Computed values

4H-silicon carbide, interstitial aluminum atom (Alᵢ), polytype 4H, defect charge +1, defect conc. 1E20/cm3, temp. 300 K, RTA, excl. free-carrier scattering | HSE06 (partly with r2SCAN force constants) + T-matrix and Boltzmann transport (remark: the same calculation in r2SCAN missed its lab check on dopants that give free carriers; the defect's scattering is probably a little low; from a small supercell, whose images affect the defect strongly) | phonon frequency (below which 50% of the heat is carried) 2.6 THz | phonon mean free path (below which 50% of the heat is carried) 1800 nm
rock salt magnesia, interstitial iron atom (Feᵢ), defect charge +3, spin moment 5 μ_B, concentration 1·10²⁰ cm⁻³, RTA solution at T = 300 K, neglecting scattering by free electrons and holes | r2SCAN + T-matrix and Boltzmann transport (remark: this method missed its lab check on dopants that give free carriers; the defect's scattering is probably a little low; leaves out scattering by the defect's spin or reorientation) | phonon frequency (below which 50% of the heat is carried) 6.3 THz | phonon mean free path (below which 50% of the heat is carried) 20 nm
alpha-Ga2O3 (R-3c), W on Ga's site, charge +3, no free-carrier scattering, 1e20 defects/cm³, 300 K, relaxation-time approximation | PBEsol (partly with r2SCAN force constants) + T-matrix and Boltzmann transport (remark: the same calculation in r2SCAN missed its lab check on dopants that give free carriers; the defect's scattering is probably a little low) | phonon frequency (below which 50% of the heat is carried) 2.2 THz | phonon mean free path (below which 50% of the heat is carried) 50 nm
C (carbon) (Fd3̄m, #227), rhenium substitutional (ReC), defect charge +1, spin moment 2 μ_B, concentration 1·10²⁰ cm⁻³, RTA solution at T = 300 K, neglecting scattering by free electrons and holes | PBEsol (partly with r2SCAN force constants) + T-matrix and Boltzmann transport (remark: the same calculation in r2SCAN missed its lab check on dopants that give free carriers; leaves out scattering by the defect's spin or reorientation; from a small supercell, whose images affect the defect strongly) | phonon frequency (below which 50% of the heat is carried) 13 THz | phonon mean free path (below which 50% of the heat is carried) 110 nm